First-principles data

formula & case & theory & remark & result \\
\hline
wet-etch step in which aqueous HF$_{2}$⁻ breaks the Si-H bond in silicon native oxide (modeled as the cluster Si(OSiH$_{3}$)$_{2}$(SiH$_{3}$)-H) & 3 additional explicit water molecules, 1 M etchant, associative mechanism & PBE0-D3(BJ)/SMD//B3LYP-D4 & this method missed its lab check; the change with temperature is unreliable & log10 of the Eyring rate constant per bond (s⁻¹) at 80 °C and 1 M etchant 2.3 \\
Si–Si bond rupture on H₂O attack in aqueous medium (silicon represented by the cluster Si(SiH$_{3}$)F$_{2}$–SiH$_{3}$) & associative pathway in pure water, 2 extra explicit H2O & PBE0-D3(BJ)/SMD//B3LYP-D4 & this method missed its lab check; the change with temperature is unreliable & lg(k/s⁻¹) per bond from Eyring theory in pure H2O at 80 °C -2.2; lg(k/s⁻¹) per bond from Eyring theory in pure H2O at 160 °C -1.0 \\
wet-etch step in which aqueous F⁻ breaks the Hf-N bond of HfF$_{3}$-NH$_{2}$ (a surface cluster model of surface-oxidized hafnium nitride) & 3 additional explicit H₂O, etchant at 1 mol L⁻¹, path starting with binding of the new group at the metal center & PBE0-D3(BJ)/SMD//B3LYP-D4 & this method missed its lab check; the change with temperature is unreliable; the metal has fewer neighbors than in many solids, so may react far more easily than its film; the metal may hold too few waters; ωB97M-V's barriers on metals are below measured ones & log10 of the Eyring rate constant per bond (s⁻¹) at 80 °C and 1 M etchant 4.5 \\
the aqueous oxidation of the Si-H bond of SiH2(GeH3)-H (a cluster model of SiGe) by H2SO5 & 3 further explicit waters, etchant at 1 mol/L, its parts already together, one-step oxidation & LC-ωPBE-D3(BJ)/SMD//B3LYP-D4 & this method missed its lab check; the change with temperature is unreliable; B3LYP-D4 and ωB97M-V disagree, so the saddle may be misplaced & log10 k (Eyring, per bond, k in s⁻¹, 80 °C, 1 M preassociated etchant) -12.1; log10 k (Eyring, per bond, k in s⁻¹, 130 °C, 1 M preassociated etchant) -9.9 \\